First-principles data

With rev-vdW-DF2, we obtain for a single Sc_Al defect 2.9 Å beneath the Al-terminated NiAl(100) surface a Sc z-coordinate relative to the top atoms of the clean slab (positive towards vacuum) of -2.80 Å, an off-site relaxation distance of scandium of 0.05 Å, a nearest-neighbor Sc–Ni distance of 2.58 Å, a nearest-neighbor Sc–Al distance of 2.89 Å, a net Bader charge of Sc of 1.34 e and a largest atomic displacement in the host lattice of 0.15 Å.